First-principles data

Calculations on a surface Hf atom (bonded to 6 O, and to O of the adsorbate; 1.5 Å below the adsorbate-free surface's top heavy atom; one of 2 alike) beside intact adsorbed Ti(OiPr)4 on hydroxylated m-HfO2(-111) with terminal and bridging OH coverages of 2.3 and 2.3 nm⁻² (coverage 0.57 per nm²) with PBEsol ΔSCF on r2SCAN+rVV10 geometries (remark: its lab check passed, but had no case like this; less sure for a transition metal in a compound) yield an EB(Hf 4f7/2) − EB(substrate Hf 4f7/2) of -0.04 eV.